The (110) surface of NbMo3 [Fm-3m] (6.7 Å film) was studied in r2SCAN+D3(BJ)-ATM, where its surface energy σ equals 3.33 J m-2.

Within PBEsol, AuAgCu4Y6 [I4/mmm, No. 139] is found to have a N(E) within ~0.4 eV of EF of 0.723 states/eV per atom, an E_Hill of 91.60 GPa, a maximum zone-centre vibrational frequency of the computational cell of 166.4 cm⁻¹ and an alloy formation enthalpy from the P4/mmm parent compounds Y3Cu2Au and Y3Cu2Ag of -1.642 meV per atom.

Within PET-OMat-S (machine-learned potential), Sc3TiNi3Pd [C2/c] is found to have a ΔHf of -0.52 eV atom⁻¹.

Within LDA, the (001) face of Ni4YAs2 [P42/mnm, No. 136] (9.3 Å film) is found to have a N(E) within ~0.2 eV of EF of 0.860 states/eV per atom.